α-cristobalite SiO2(101) surface with 4.9 single silanol groups/nm², reaction O-SiH2(NHtBu)* + NH3 → O-SiH(NH2)(NHtBu)* + H2 (co-reactant's ligand exchange; following O-H* + SiH2(NHtBu)2 → O-SiH2(NHtBu)* + tBuNH2; the grafted Si is bonded to one O of the surface), 1.63 nm² cell / transition-state theory on HSE06-D3(BJ)//r2SCAN+rVV10 (remark: r2SCAN+rVV10 missed its lab check on barriers; a higher saddle may lie on the way) / log_10 k(300 °C) for barrier crossing by the adsorbed reactant (k in s⁻¹) -2.3 / log_10 k(400 °C) for barrier crossing by the adsorbed reactant (k in s⁻¹) -0.4